Computed values

Q: What does HSE give for Mg4 S1 Se1 Te2 [P3m1]?
A: The theoretical bandgap is 2.61 eV.

Q: What does GGA-PBEsol give for a nanosheet of Mo1 Se6 Te2 W3 (+2% in-plane uniaxial strain perpendicular to the shortest lattice vector)?
A: The elastic strain energy is 4.042 meV atom⁻¹ and the 2D uniaxial stress σ (positive in tension) is 2.149 N/m.